Computed values

Crystal, Case, Functional, Remark, Result
O dangling bond (backed by one Hf) with added H near the interface of amorphous HfO2 on monolayer WSe2, "a-HfO2 side of interface 1, d = 1.3 Å", HISS, one site in one model; a lower structure may be missing; not checked against measurements, passivation reaction energy (negative if exothermic) exchanging atoms with H2 molecules (Fermi level at mid-gap of monolayer WSe2) -2.38 eV
SiO2 on pseudomorphic Si0.75Ge0.25(110) with the in-plane lattice constant of Si, "Si dangling bond (backed by three Si, a centre of the Pb family) with added H near the interface, at a depth of 0.8 Å in the Si0.75Ge0.25 from interface 2", HSE06, one site in one model; a lower structure may be missing; this method missed its lab check, passivation reaction energy (negative if exothermic) exchanging atoms with H2 molecules (Fermi level at mid-gap of Si0.75Ge0.25) -1.08 eV
oxygen-vacancy–hydrogen complex near the amorphous SiO2/amorphous InGaZnO4 interface (model no. 2), "a-SiO2 side of interface 2, d = 1.8 Å", r2SCAN, one site in one model; the passivant doesn't stay bonded at the defect; its depth differs with its charge; not checked against measurements, passivation reaction energy (negative if exothermic) exchanging atoms with H2 molecules (Fermi level at mid-gap of amorphous InGaZnO4) -0.76 eV
Si dangling bond (backed by two Si and one O) with added H near the interface of La-doped HfO2/SiO2 on Si(001), "0.4 Å inside the Si from interface 4, where its bottom (001) surface meets SiO2", HISS, one site in one model; a lower structure may be missing; the same calculation in HSE06 missed its lab check, passivation reaction energy (negative if exothermic) exchanging atoms with H2 molecules (Fermi level at mid-gap of Si) -1.45 eV
N dangling bond (backed by three Ga) with added H near the interface of SiO2 on the polar faces of GaN, "distance from interface 2 1.0 Å, within GaN, (000-1) N-face in contact with SiO2", r2SCAN, one site in one model; a lower structure may be missing; not checked against measurements, passivation reaction energy (negative if exothermic) exchanging atoms with H2 molecules (Fermi level at mid-gap of GaN) -2.50 eV
regular Si-Si bond with added 2 H near the interface of nitrided SiO2 on Si(001), 1.2 Å from interface 1 on the Si side, HSE06, one site in one model; not checked against measurements, passivation reaction energy (negative if exothermic) exchanging atoms with H2 molecules (Fermi level at mid-gap of Si) -0.19 eV
extra H atom at the dangling bond of a C atom bound to three Si atoms near the interface of SiO2 on the (0001) and (000-1) faces of 4H-SiC, "4H-SiC(000-1) C-face/SiO2, interface no. 2, 1.0 Å on the semiconductor side", HSE06, one site in one model; a lower structure may be missing; this method missed its lab check, passivation reaction energy (negative if exothermic) exchanging atoms with H2 molecules (Fermi level at mid-gap of 4H-SiC) -2.19 eV
Ge on In's site with added H near the interface of amorphous HfO2 on amorphous In3GaZn2O8, 3.3 Å into the amorphous In3GaZn2O8 from interface 1, HSE06, one site in one model; its depth differs with its charge; not checked against measurements, passivation reaction energy (negative if exothermic) exchanging atoms with H2 molecules (Fermi level at mid-gap of amorphous In3GaZn2O8) -1.38 eV
O vacancy with added H near the amorphous Al2O3/amorphous InGaZnO4 interface, "a-InGaZnO4 side of interface 2, d = 2.5 Å", HISS, one site in one model; a nearby site is lower; a lower state of another sort isn't counted; a lower structure may be missing; the passivant doesn't stay bonded at the defect; includes a wider rearrangement of the stack; its depth differs with its charge; not checked against measurements, passivation reaction energy (negative if exothermic) exchanging atoms with H2 molecules (Fermi level at mid-gap of amorphous InGaZnO4) -2.89 eV
defect complex V_O + 2 H near the heterointerface of an amorphous HfO2 film on amorphous InGaZnO4, "a-InGaZnO4 side of interface 1, d = 2.4 Å", HISS, one site in one model; includes a wider rearrangement of the stack; a lower structure may be missing; the passivant doesn't stay bonded at the defect; not checked against measurements, passivation reaction energy (negative if exothermic) exchanging atoms with H2 molecules (Fermi level at mid-gap of amorphous InGaZnO4) -4.06 eV
defect complex V_O + 2 H near the heterointerface of an amorphous HfO2 film on amorphous In2O3, "a-In2O3 side of interface 1, d = 6.5 Å", HSE06, one site in one model; a lower structure may be missing; the passivant doesn't stay bonded at the defect; a nearby site is lower; a lower state of another sort isn't counted; includes a wider rearrangement of the stack; an unsure charge correction; not checked against measurements, passivation reaction energy (negative if exothermic) exchanging atoms with H2 molecules (Fermi level at mid-gap of amorphous In2O3) -5.32 eV
an O vacancy with added H near the interface of amorphous Al2O3 on bixbyite In2O3(001), 7.3 Å into the bixbyite In2O3 from interface 1, r2SCAN, one site in one model; the passivant doesn't stay bonded at the defect; its depth differs with its charge; not checked against measurements, passivation reaction energy (negative if exothermic) exchanging atoms with H2 molecules (Fermi level at mid-gap of bixbyite In2O3) -1.06 eV
O vacancy with added H near the amorphous Al2O3/amorphous In3GaZn2O8 interface, "a-Al2O3 side of interface 2, d = 0.4 Å", r2SCAN, one site in one model; a nearby site is lower; a lower state of another sort isn't counted; includes a wider rearrangement of the stack; a lower structure may be missing; the passivant doesn't stay bonded at the defect; its depth differs with its charge; not checked against measurements, passivation reaction energy (negative if exothermic) exchanging atoms with H2 molecules (Fermi level at mid-gap of amorphous In3GaZn2O8) -0.77 eV
O vacancy with added H near the interface of HfO2/SiO2 on Si0.75Ge0.25(001) strained to Si, "0.1 Å inside the amorphous SiO2 layer, measured from interface 1 with the upper (001) face of Si0.75Ge0.25", HSE06, one site in one model; not checked against measurements, passivation reaction energy (negative if exothermic) exchanging atoms with H2 molecules (Fermi level at mid-gap of Si0.75Ge0.25) 0.76 eV
N dangling bond (backed by two Si) with added H near the interface of SiO2 on Si3N4, "a-Si3N4 side of interface 2, d = 6.0 Å", HSE06, one site in one model; a lower structure may be missing; not checked against measurements, passivation reaction energy (negative if exothermic) exchanging atoms with H2 molecules (Fermi level at mid-gap of amorphous Si3N4) -1.81 eV
Sn_Ga + H near the interface of amorphous Al2O3 on amorphous InGa3Zn2O8, "a-InGa3Zn2O8 side of interface 1, d = 6.3 Å", r2SCAN, one site in one model; includes a wider rearrangement of the stack; its depth differs with its charge; not checked against measurements, passivation reaction energy (negative if exothermic) exchanging atoms with H2 molecules (Fermi level at mid-gap of amorphous InGa3Zn2O8) -1.60 eV
an In dangling bond (backed by two P and one O) with added H near the interface of Al2O3 on In-terminated InP(001), "0.4 Å into the InP from interface 1, the upper cation-terminated (001) face of InP against Al2O3", r2SCAN, one site in one model; includes a wider rearrangement of the stack; a lower structure may be missing; not checked against measurements, passivation reaction energy (negative if exothermic) exchanging atoms with H2 molecules (Fermi level at mid-gap of InP) 0.00 eV
an O vacancy with added H near the interface of amorphous HfO2 on amorphous InGa3Zn2O8, 0.2 Å into the amorphous HfO2 from interface 1, r2SCAN, one site in one model; includes a wider rearrangement of the stack; a lower structure may be missing; the passivant doesn't stay bonded at the defect; its depth differs with its charge; not checked against measurements, passivation reaction energy (negative if exothermic) exchanging atoms with H2 molecules (Fermi level at mid-gap of amorphous InGa3Zn2O8) -1.82 eV
complex of H with a Ge dangling bond (three Ge neighbors) in the vicinity of the Ge(001)/SiO2 interface, 0.7 Å from interface 1 on the Ge side, HSE06, one site in one model; a lower structure may be missing; not checked against measurements, passivation reaction energy (negative if exothermic) exchanging atoms with H2 molecules (Fermi level at mid-gap of Ge) -0.46 eV
Mg_Zn + H near the interface of amorphous Al2O3 on amorphous InGaZn4O7, "a-InGaZn4O7 side of interface 1, d = 2.4 Å", HISS, one site in one model; not checked against measurements, passivation reaction energy (negative if exothermic) exchanging atoms with H2 molecules (Fermi level at mid-gap of amorphous InGaZn4O7) -1.70 eV
O dangling bond (backed by three Hf) with added H near the interface of amorphous HfO2 on monolayer MoS2, "a-HfO2 side of interface 1, d = 2.0 Å", r2SCAN+rVV10, one site in one model; a lower structure may be missing; not checked against measurements, passivation reaction energy (negative if exothermic) exchanging atoms with H2 molecules (Fermi level at mid-gap of monolayer MoS2) -1.39 eV
O vacancy with added H near the amorphous HfO2/amorphous InGaZn4O7 interface, "a-InGaZn4O7 side of interface 1, d = 0.6 Å", HSE06, one site in one model; a nearby site is lower; a lower state of another sort isn't counted; includes a wider rearrangement of the stack; a lower structure may be missing; the passivant doesn't stay bonded at the defect; its depth differs with its charge; not checked against measurements, passivation reaction energy (negative if exothermic) exchanging atoms with H2 molecules (Fermi level at mid-gap of amorphous InGaZn4O7) -2.88 eV
As dangling bond (backed by two Ga) with added H near the interface of Al2O3 on As-terminated GaAs(001), "0.7 Å deep in GaAs, interface 1, top As-terminated GaAs(001)/Al2O3 interface", HSE06, one site in one model; a lower structure may be missing; not checked against measurements, passivation reaction energy (negative if exothermic) exchanging atoms with H2 molecules (Fermi level at mid-gap of GaAs) -0.15 eV
a Ge dangling bond (backed by three Ge) with added H near the interface of GeO2 on Ge(001) (model 2), 2.3 Å into the Ge from interface 1, HISS, one site in one model; a lower structure may be missing; not checked against measurements, passivation reaction energy (negative if exothermic) exchanging atoms with H2 molecules (Fermi level at mid-gap of Ge) -0.75 eV